Simulation summary

AgGaPtO4 [Imma], Cd substituting for Ag, 1 in 4 / LDA (remark: doubtful) / net spin moment of the cell: 0.002 μB / largest spin moment on one atom: 0.000 μB
cubic gadolinium(III) oxide [Ia-3], erbium dopant on a gadolinium site (ErGd) (site 2 of 2), 1 out of 16 / r²SCAN / net spin moment of the cell: 108 μB / largest spin moment on one atom: 6.860 μB
triclinic Nb2Hf2C3 [P-1], neutral niobium interstitial (Nb(i)), 35-atom simulation cell, with respect to the elemental phases / PBEsol / formation energy: 6.5 eV
monoclinic V2In2O7 [C2/m] / PET-OMat-S (machine-learned potential) / lowest optical phonon at the zone centre (negative if imaginary): 106.5 cm⁻¹